First-principles data

CaY5Au6 (space group Cmmm)
functional: r²SCAN
zz component of the Ca electric-field-gradient tensor in its principal axis system: -0.22 ×10²¹ V/m²
electric field gradient asymmetry η at the calcium nucleus: 0.56
Ca quadrupolar coupling constant CQ (absolute value): 0.220 MHz
Ca NQR frequency ν_NQR (highest line): 0.046 MHz

La3Ni3Sb4 (space group I-43d)
functional: r²SCAN
zz component of the La electric-field-gradient tensor in its principal axis system: 6.97 ×10²¹ V/m²
electric field gradient asymmetry η at the lanthanum nucleus: 0.00
La quadrupolar coupling constant CQ (absolute value): 34.7 MHz
La NQR frequency ν_NQR (highest line): 7.44 MHz
zz component of the Ni electric-field-gradient tensor in its principal axis system: 0.43 ×10²¹ V/m²
electric field gradient asymmetry η at the nickel nucleus: 0.00

BaAgSeF (space group P4/nmm)
functional: r²SCAN
zz component of the Ag electric-field-gradient tensor in its principal axis system: -0.63 ×10²¹ V/m²
electric field gradient asymmetry η at the silver nucleus: 0.00
zz component of the Ba electric-field-gradient tensor in its principal axis system: 3.26 ×10²¹ V/m²
electric field gradient asymmetry η at the barium nucleus: 0.00
Ba quadrupolar coupling constant CQ (absolute value): 18.6 MHz
Ba NQR frequency ν_NQR (highest line): 9.30 MHz

ZrCo4Ni (space group F-43m)
functional: r²SCAN
zz component of the Zr electric-field-gradient tensor in its principal axis system: 0.00 ×10²¹ V/m²
zz component of the Co electric-field-gradient tensor in its principal axis system: -4.21 ×10²¹ V/m²
electric field gradient asymmetry η at the cobalt nucleus: 0.00
Co quadrupolar coupling constant CQ (absolute value): 42.7 MHz
Co NQR frequency ν_NQR (highest line): 9.15 MHz
zz component of the Ni electric-field-gradient tensor in its principal axis system: 0.00 ×10²¹ V/m²

K5AmTaP4 (space group Cc)
functional: r²SCAN+rVV10
zz component of the Ta electric-field-gradient tensor in its principal axis system: 5.00 ×10²¹ V/m²
electric field gradient asymmetry η at the tantalum nucleus: 0.99
Ta quadrupolar coupling constant CQ (absolute value): 383 MHz
Ta NQR frequency ν_NQR (highest line): 73.6 MHz

LaMg11Ni (space group C2/m)
functional: r²SCAN
zz component of the La electric-field-gradient tensor in its principal axis system: 4.72 ×10²¹ V/m²
electric field gradient asymmetry η at the lanthanum nucleus: 0.57
La quadrupolar coupling constant CQ (absolute value): 23.5 MHz
La NQR frequency ν_NQR (highest line): 4.86 MHz
zz component of the Ni electric-field-gradient tensor in its principal axis system: -1.17 ×10²¹ V/m²
electric field gradient asymmetry η at the nickel nucleus: 0.90

Y2RuPt (space group P4/mmm)
functional: r²SCAN
zz component of the Y electric-field-gradient tensor in its principal axis system: 2.66 ×10²¹ V/m²
electric field gradient asymmetry η at the yttrium nucleus: 0.00
zz component of the Ru electric-field-gradient tensor in its principal axis system: 2.66 ×10²¹ V/m²
electric field gradient asymmetry η at the ruthenium nucleus: 0.00
Ru quadrupolar coupling constant CQ (absolute value): 29.6 MHz
Ru NQR frequency ν_NQR (highest line): 8.87 MHz

FrK2Ag3Sb2 (space group R-3m)
functional: r²SCAN+rVV10
zz component of the Fr electric-field-gradient tensor in its principal axis system: -4.13 ×10²¹ V/m²
electric field gradient asymmetry η at the francium nucleus: 0.00
zz component of the K electric-field-gradient tensor in its principal axis system: 1.36 ×10²¹ V/m²
electric field gradient asymmetry η at the potassium nucleus: 0.00
K quadrupolar coupling constant CQ (absolute value): 1.98 MHz
K NQR frequency ν_NQR (highest line): 0.990 MHz